Within HSE06+D3, iodine monochloride in Cm is found to have a lattice parameter along the a axis of 8.974 angstrom, a b-axis lattice constant of 7.557 angstrom and a c of 6.135 angstrom.